Calculated properties

crystal & system & method & remark & result \\
\hline
hydroxylated monoclinic HfO2(-111), with 2.3 terminal OH and 2.3 bridging OH per nm² & reaction HfCp(NMe2)3 → Hf(C5H5)(NMe2)2* + NMe2* (HfCp(NMe2)3 = (cyclopentadienyl)tris(dimethylamido)hafnium), 1.31 nm² cell, gas at 10 Pa & transition-state theory on ωB97M-V//r2SCAN+rVV10 & r2SCAN+rVV10 missed its lab check on sticking probabilities; the product can fall back, so it assumes a further step that takes 1 s; with estimated vibrations & log10(net TOF / s⁻¹) at 150 °C, without competing reactions 4.1; log10(net TOF / s⁻¹) at 250 °C, without competing reactions 3.9; log10(net TOF / s⁻¹) at 350 °C, without competing reactions 1.3; log10(net TOF / s⁻¹) at 450 °C, without competing reactions -1.4 \\
clean TiN(100) & reaction Ru(EtCp)2 → C14H17Ru* + H* (by C-H scission, on the surface's metal atoms; Ru(EtCp)2 = bis(ethylcyclopentadienyl)ruthenium) at a full inhibitor layer of 2,2,6,6-tetramethyl-3,5-heptanedione (enol) (bound by Hthd → C11H19O2* + ½ H2; 1.7 per nm²), less one molecule per cell,, cell footprint 1.78 nm², gas pressure set to 10 Pa & transition-state theory on optB88-vdW//r2SCAN+rVV10 & not checked against measurements; a higher saddle may lie on the way; no saddle was found; the products lie above the transition state; with estimated vibrations & log10 of the reactive sticking coefficient at 250 °C -1.4 \\